Calculated properties

Crystal  Symmetry  Case  Functional  Remark  Result
gas-phase reaction CHI3 → CHI2 + I  -  -  PBE0-D3(BJ)  -  bond dissociation enthalpy (BDE) at 298 K 178.0 kJ mol⁻¹; reaction entropy change at 298 K, 1 bar 146 J/(mol K)
gas-phase reaction Sb(OEt)3 → Sb(OH)(OEt)2 + C2H4  -  -  PBE0-D3(BJ)  -  transition-state imaginary wavenumber (magnitude) 1886 cm⁻¹; breaking C-H bond length in the transition state 1.357 angstrom; breaking O-C bond length in the transition state 1.942 angstrom; O···H separation in the TS structure for the nascent bond 1.302 angstrom
the gas-phase reaction Ti(N(CH3)2)4 → TiH(N(CH3)2)3 + CH3NCH2  -  -  ωB97M(2)//PBE0-D3(BJ)  not checked against measurements  enthalpy of reaction at 298 K 191.1 kJ mol⁻¹
a-InGaZnO<sub>4</sub> cooled at a rate of 270 × 10¹² K/s  -  O atom (bonded to 1 In, 2 Ga and 1 Zn; 3.59 Å from the defect) at interstitial H (charge -1; as a hydroxyl; nearest metals Ga at 2.4 Å, In at 2.5 Å, Zn at 2.5 Å, In at 2.8 Å and In at 2.8 Å)  r2SCAN  such values missed their lab check; a learned potential made the glass; metals trap two of the electrons, and in HSE06 such forms are almost never as stable as charge +1; includes a lasting rearrangement of the glass  C_Q(¹⁷O) 2.08 MHz; asymmetry η<sub>Q</sub> of the quadrupole coupling tensor 0.50
α-cristobalite SiO<sub>2</sub> (101) with silanol number α<sub>OH</sub> = 4.9 nm⁻² (single silanols)  -  surface O atom (bonded to H and Si, and to Al of the adsorbate; 0.1 Å below the adsorbate-free surface's top heavy atom) beside the adsorbed product of the step O-H* + AlMe2(OiPr) → O-AlMe(OiPr)* + CH4, surface coverage 0.61 nm⁻²  HSE06 ΔSCF on r²SCAN+rVV10 geometries  its lab check passed, but had no case like this; the product may have lower forms  O 1s core ionization energy (relative to the vacuum level of the surface with no adsorbate, calibrated using one experimental peak) 539.98 eV; XPS chemical shift of O 1s from the substrate component 2.03 eV
wurtzite GaN with Li on 12.5% of the cation sites and Nb on 12.5% of the cation sites  -  stress-free, one quasi-random Ga36Li6Nb6N48 cell  r²SCAN+rVV10  -  average Bader charge per Ga atom 1.65 e; average Bader charge per Nb atom 2.37 e; average Bader charge per Li atom 0.87 e; average Bader charge per N atom -1.65 e
amorphous multicomponent oxide with In, Ga and Zn cations in a mole ratio of 2:2:1  -  O atom (bonded to 1 In, 2 Ga and 1 Zn at 1.82 to 2.25 Å), melt-quench model no. 7, without defects  HSE06 on r²SCAN geometries  such values missed their lab check; a learned potential made the glass  C_Q(¹⁷O) 3.89 MHz
dissociative electron attachment to gas-phase NbF<sub>5</sub>(C<sub>2</sub>H<sub>4</sub>) yielding F⁻ and NbF<sub>4</sub>(C<sub>2</sub>H<sub>4</sub>)  -  -  ωB97M-V//ωB97X-D3(BJ)  not checked against measurements  thermochemical threshold E<sub>th</sub>(0 K) 1.77 eV
NiAl (nickel monoaluminide)  No. 221  uniaxial tension along [100] superimposed on a constant hydrostatic pressure of 8 GPa, other stress components relaxed, stress and strain relative to the hydrostatic state  RPBE  past the first instability in r2SCAN  true tensile stress at 40% strain 32.6 GPa; true tensile stress at 42.5% strain 35.3 GPa; true tensile stress at 45% strain 37.7 GPa; true tensile stress at 47.5% strain 39.8 GPa; true tensile stress at 50% strain 41.5 GPa; true tensile stress at 52.5% strain 42.9 GPa
YAG (yttrium aluminium garnet)  No. 230  Ta<sub>Al</sub>, Wyckoff 16a site, 6-fold coordinated by O, mean neighbour distance 1.92 Å  HSE06  a charge may not be stable; the carriers may be the host's own  lowest stable charge state q -2 e
cubic Y2O3  Ia-3  F on O's site next to F on O's site, in its lowest form at each charge  HSE06  the pair may not be bound; its two charges lie on unlike sites or axes; not checked against measurements  (2+/0) defect level above the top of the valence band 4.71 eV; pressure coefficient of the (+2/0) transition level relative to the valence band maximum 8 meV/GPa; d[E<sub>C</sub> − ε(+2/0)]/dP 21 meV/GPa
amorphous In-Ga oxide (In:Ga = 1:2)  -  O atom (neighbours Ga at 1.80 Å (which has 3 O), Ga at 1.84 Å (4 O), In at 2.17 Å (6 O); 3.1 Å from the defect) at an O vacancy (charge +1; the missing O was bonded to 1 In and 3 Ga; nearest metals Ga at 1.8 Å, Ga at 1.8 Å, Ga at 2.3 Å, In at 2.8 Å and Ga at 3.1 Å)  LAK on r²SCAN geometries  a learned potential made the glass; this form is never the stable one in HSE06  integrated s spin density within the atom's PAW sphere 0.005 electrons; p-projected spin density integrated over the atomic PAW sphere 0.038 electrons
hydroxylated monoclinic HfO<sub>2</sub>(001) with 7.6 bridging OH/nm²  -  reaction O-H* + ZrCp(NMe2)3 → O-Zr(C5H5)(NMe2)2* + HNMe2 (first ligand exchange), 1.06 nm² simulation cell  ωB97M-V//r²SCAN+rVV10  r2SCAN+rVV10 missed its lab check on barriers; a lower path may exist; crowded by its periodic images; includes a rearrangement after desorption  overall activation energy, largest rise from any state to a later one, with desorption included 0.27 eV
aqueous [Ni(C2H4N4)(OH)(H2O)4]⁺  -  octahedral, triplet, ligand bound by 1 ring N, protonated at ring N; ligand, in any protonation state: 3-amino-1,2,4-triazole  ωB97M-V/SMD//B3LYP-D4 with 12 explicit outer waters  -  summed IAO partial charge of the outer waters 0.21 e
Cu2O(100) with 5.6 bridging OH per nm² (a model of copper's native oxide)  -  reaction O-H* + Ru(tmm)(CO)3 → O-Ru(CO)3(tmm·H)* (Ru(tmm)(CO)3 = tricarbonyl(trimethylenemethane)ruthenium) at a full inhibitor layer of acetylacetone (enol) (bound by Hacac + OH* → C5H7O2* + H2O; 2.8 per nm²), 1.43 nm² cell, gas at 10 Pa  transition-state theory on rev-vdW-DF2//r²SCAN+rVV10  not checked against measurements; a higher saddle may lie on the way; from a constrained structure, not a true saddle; the true top may be higher; with estimated vibrations  log10 of the rate constant from the adsorbed state in s⁻¹ at 250 °C -16.2
an intermediate of the gas-phase ligand exchange MoOCl4 + AlH(CH3)2 → MoH(O)Cl3 + Al(CH3)2Cl  -  singlet, with both the old and the new bonds  ωB97X-V  -  internuclear distance R(Mo–Al) of the additional bond between the two reactant fragments 3.30 angstrom; MBO(Mo–Al) for the additional bond between reactants 1 and 2 0.14; q<sub>Hirshfeld</sub> (first reactant fragment) -0.13 e
otherwise H-covered Si(111)  -  reaction SiH4(g) → SiH3* + H* (dissociative adsorption) at two neighbouring top atoms (bare Si and bare Si), 1.15 nm² cell  transition-state theory on HSE06-D3(BJ)//r²SCAN+rVV10  r2SCAN+rVV10 missed its lab check on barriers  log10 k<sub>ads</sub>→TS (k in s⁻¹) at 800 °C 10.5
anatase TiO2 with 2 Al for Ti and 1 O vacancy in 12 formula units  -  lowest arrangement found, stress-free, space group C2/m  r²SCAN+rVV10  not checked against measurements  average Ti bond length 1.930 angstrom; CN_eff(Ti) 5.7; average Al bond length 1.838 angstrom; CN_eff(Al) 4.9
slab model of the orthorhombic Pca21 ZrO<sub>2</sub> (001) surface (free-standing, 6 cation layers)  -  polar c axis, NH<sub>2</sub>⁻ groups added to the positive face and H⁺ ions to the negative face, 1 of each per 27 Å² surface cell  r²SCAN+rVV10  the same calculation in HSE06 missed its lab check; sensitive to the arrangement of H; the k-mesh can miss a band edge  ionization energy from the bulk VBM at the positive polar surface 5.48 eV; bulk-based ionization potential (IP) of the negative polar face 6.82 eV
atomic Cl adsorbed on a free monolayer of MoS2, with one top S in 16 missing  -  coverage of 0.72 nm⁻²  r²SCAN+rVV10  not checked against measurements  E<sub>ads</sub> (negative for stable adsorption) -3.29 eV; E(adsorbate/surface) − E(surface) − ½E(Cl<sub>2</sub>) -1.98 eV
Ta(NH)Cl4 adsorbed on N-terminated ε-TaN(10-11)  -  -  rev-vdW-DF2  a bond is so stretched that an adsorbate may be little more than its pieces; some starts fell apart, so it may be short-lived  d<sub>min</sub>(Ta–N), adsorbate Ta to surface N 2.01 angstrom; minimum Ta-Ta bond length between adsorbate and surface 2.83 angstrom; d<sub>min</sub>(Cl–Ta), adsorbate Cl to surface Ta 2.39 angstrom; d<sub>min</sub>(N–Ta), adsorbate N to surface Ta 2.19 angstrom; longest intra-adsorbate Ta-Cl bond length 2.66 angstrom; length of the Ta–N bond in the adsorbed state 1.99 angstrom
rutile tin(IV) oxide  -  Va<sub>Sn</sub>-F<sub>O</sub> complex, charge -2, spin 1/2, about C1 symmetry, nucleus: Sn with 6 O at 1.93 to 2.12 Å, 2.1 Å from the atom with the most spin  PBEsol on HSE06 geometries  the isotropic part lacks core polarization  Fermi contact term of the ¹¹⁹Sn hyperfine interaction 217 MHz; anisotropic part (A∥ − a)/2 of the ¹¹⁹Sn hyperfine interaction 4.86 MHz
Ru (elemental ruthenium)  No. 194  bound vacancy–boron pair, B coordinated by 8 Ru  r2SCAN  -  energy quantum of the softest of the three localised boron vibrations with the host held fixed 14 meV; intermediate ħω of the three localized B modes in a rigid host lattice 34 meV; highest vibrational mode energy ħω of B (host atoms fixed) 44 meV
amorphous multicomponent oxide with In, Ga and Zn cations in a mole ratio of 2:3:1  -  In atom (bonded to 4 O; 3.73 Å from the defect) at interstitial H (charge +1; as a hydroxyl; nearest metals Ga at 2.4 Å, In at 2.6 Å, In at 2.9 Å, Zn at 3.0 Å and Ga at 3.1 Å)  HSE06 on r²SCAN geometries  such values missed their lab check, which had only other elements; a learned potential made the glass; includes a lasting rearrangement of the glass  ¹¹⁵In C_Q -186 MHz
loss of one H atom from adsorbed CH<sub>3</sub>N(CH<sub>2</sub>)CHCHNCH<sub>3</sub> to the Co/Si-terminated CoSi(100) surface, leaving CH<sub>3</sub>N(CH)CHCHNCH<sub>3</sub>* and H*  -  -  r²SCAN+rVV10//rev-vdW-DF2  the same calculation in rev-vdW-DF2 missed its lab check; the slab's lower magnetic state isn't used  forward barrier E<sub>a</sub>,fwd, referenced to the adsorbed reactant 0.62 eV
SiO2 on Si0.75Ge0.25(001) strained to Si  -  Si dangling bond (backed by three O) (charge 0; spin moment 1 μB; 3.6 Å into the amorphous SiO2 from the interface; nearest its centre are Si at 0.0 Å, O at 1.6 Å and O at 1.6 Å) in a stack  PBEsol on HSE06 geometries  atoms' shifts narrowly missed their lab check; one small model of the interface; the alloy is an ordered stand-in  defect-induced initial-state O 1s CLS of a single atom at 3.6 Å from the centre of the defect 0.01 eV; defect-induced initial-state O 1s CLS of a single atom at 3.9 Å from the centre of the defect 0.02 eV; average initial-state O 1s BE shift due to the defect for 3 atoms 4.0 Å from its center 0.01 eV; average initial-state O 1s BE shift due to the defect for 2 atoms 4.1 Å from its center 0.00 eV; average initial-state O 1s BE shift due to the defect for 2 atoms 4.2 Å from its center 0.01 eV
C on B's site beside P on N's site in free-standing monolayer h-BN  -  -  dielectric-dependent range-separated hybrid r²SCAN  the conduction band edge is a weakly bound state; such values missed their lab check  (1+/0) defect level below the bottom of the conduction band 4.10 eV; (0/1−) defect level below the bottom of the conduction band 0.78 eV
wurtzite AlN  P63mc  P on Al's site, charge -2, P relaxed off the site, no free-carrier scattering, averaged over directions  HSE06 (partly with r²SCAN force constants) + T-matrix and Boltzmann transport  the same calculation in r2SCAN missed its lab check on dopants that give free carriers; the defect's scattering is probably a little low; rough, as it's largely extrapolated to long waves  phonon thermal conductivity at 300 K and a defect density of 1 × 10²¹ cm⁻³ 27.8 W m-1 K-1
amorphous oxide of Ga and Zn in the atomic ratio 1:2  -  Ga atom (bonded to 5 O at 1.84 to 2.01 Å), melt-quench model no. 1, without defects  LAK on r²SCAN geometries  such values missed their lab check; a learned potential made the glass  gallium-71 quadrupolar coupling C_Q 10.5 MHz
gas-phase ligand exchange Al(CH3CH(CH3)O)(CH3)2 + AlH3 → AlH(CH3CH(CH3)O)(CH3) + AlH2(CH3)  -  -  ωB97M-V//ωB97X-D3(BJ)  not checked against measurements  ΔH<sub>rxn</sub> at 298 K 0.3 kJ mol⁻¹; Δ<sub>r</sub>G(100 °C, 1 bar) -3.4 kJ mol⁻¹; Δ<sub>r</sub>G(200 °C, 1 bar) -4.4 kJ mol⁻¹; Δ<sub>r</sub>G(300 °C, 1 bar) -5.5 kJ mol⁻¹; Δ<sub>r</sub>G(400 °C, 1 bar) -6.5 kJ mol⁻¹
the gas-phase silylation InCl3 + SiHCl3 → In(SiCl3)Cl2 + HCl  -  -  PBE0-D3(BJ)//ωB97X-D3(BJ)  not checked against measurements  ΔH<sub>rxn</sub> at 298 K 59.3 kJ mol⁻¹
O on an interstitial site of the asymmetric 48.9° Σ51 grain boundary (1 -4 0)/(-10 -2 7) in bcc Mo  -  site ranked 36 of 121 by stability with a machine-learned interatomic potential (1 = most stable), 0.81 solute atoms/nm²  r²SCAN + Landauer transport  this method missed its lab check on pure metals' clean boundaries  additional specific resistance due to the solute 0.049 fΩ m²; resistance–area product (RA) 1.07 fΩ m²; average reflection probability R for electrons incident from the (1 -4 0) grain 57.5 %; average reflection probability R for electrons incident from the (-10 -2 7) grain 55.4 %; conductance per area from the Landauer formula 0.5285 ×10¹⁵ S/m²